DFT results

compound; system; theory; remark; result
180° domain wall on the (010) plane of Pca2_1 Hf0.625Zr0.375O2; with the tetragonal pattern kept and the polar layers in register, one random arrangement of 216 sites; r2SCAN+rVV10; -; "average bond length of Hf in the domain interior 2.145 angstrom; average bond length of Zr in the domain interior 2.158 angstrom; average bond length of Hf at the domain wall 2.161 angstrom; average bond length of Zr at the domain wall 2.177 angstrom"
a (100) superlattice of anatase TiO2 and SiO2; 1 and 1 cation planes in turn, stress-free, space group P21/m, the ideal anatase cell's axes, single domain at 0 K and fixed strain; GGA-PBEsol; the same calculation in r2SCAN+rVV10 missed its lab check; "out-of-plane dielectric constant between fields of ±1 MV/cm 15.3; polarization change ΔP_⊥ under 1 MV/cm applied normal to the layers 1.26 μC/cm²; energy storage density (ESD) for a cross-plane field of 1 MV/cm 0.63 J/cm³"